Computed values

At the r2SCAN+rVV10//rev-vdW-DF2 level, COH* → OH* + C* on Al-terminated NiAl(100) (remark: the same calculation in rev-vdW-DF2 missed its lab check; the saddle has no imaginary mode on a rigid slab) shows an E$_a$ from the adsorbed reactant of 0.22 eV.
According to optB88-vdW//rev-vdW-DF2, the reaction 5 MoOCl4(g) + 13/3 Si3H8(g) → Mo5Si3(s) + 5 SiCl4(g) + 5 SiO(g) + 52/3 H2(g) (remark: this method missed its lab check, putting depositions too far uphill) has a ZPE-uncorrected reaction energy (electronic energies only) of -8.23 eV, a reaction Gibbs energy at 200 °C with all gaseous species at partial pressures of 1 bar of -18.20 eV, a reaction Gibbs energy at 300 °C with all gaseous species at partial pressures of 1 bar of -20.08 eV and a reaction Gibbs energy at 400 °C with all gaseous species at partial pressures of 1 bar of -21.96 eV.
According to RPBE on rescaled r2SCAN geometries, an isolated [001] nanowire with a diameter of 0.59 nm, made of tetragonal W$_2$N (ditungsten nitride) in I4$_1$/amd (18 atoms/cell, cell formula W$_{12}$N$_6$, 300 K, I ∥ wire axis) (remark: not checked against measurements; functionals differ widely on its moments) has a ballistic conductance G$_b$ with E$_F$ shifted by -0.2 eV of 2.80 G₀, a ballistic conductance G$_b$ with E$_F$ shifted by -0.1 eV of 1.74 G₀, a ballistic conductance G$_b$ with E$_F$ shifted by +0.1 eV of 1.54 G₀ and a ballistic conductance G$_b$ with E$_F$ shifted by +0.2 eV of 1.06 G₀.
At the ωB97X-D3(BJ) level, the gas-phase ligand exchange YCp3 + Al(CH3)3 → Y(CH3)Cp2 + Al(CH3)2Cp shows an internuclear separation of the reacting Y–C bond in the first reactant of 2.64 Å, a Mayer bond index for the Y-C bond that reacts in the first reactant of 1.49, an Y Hirshfeld charge (first reactant) of 0.56 e, a second reactant's reacting Al–C bond length of 1.96 Å, a second-reactant Mayer bond order for the Al–C bond that undergoes reaction of 1.05 and a Hirshfeld atomic charge q(Al) in the second reactant of 0.59 e.